[r2SCAN with HSE06 band edges] monoclinic VNaO2F2 (space group P2_1, no. 4), Cl_O defect, site 2a at 0.22 0.04 0.56 (remark: further charges may be stable): no. of unpaired e⁻ (charge +1) = 0.00, no. of unpaired e⁻ (charge 0) = 1
[r2SCAN+rVV10 with HSE06 band edges] rhombohedral TbKS2 (space group R-3m, no. 166), S_i defect (remark: further charges may be stable; 4f levels left out): (2+/+) defect level above the top of the valence band = 0.41 eV, (2+/+) defect level below the bottom of the conduction band = 2.78 eV, (+/0) defect level above the top of the valence band = 0.47 eV, (+/0) defect level below the bottom of the conduction band = 2.73 eV, (0/2-) defect level above the top of the valence band = 3.00 eV, (0/2-) defect level below the bottom of the conduction band = 0.19 eV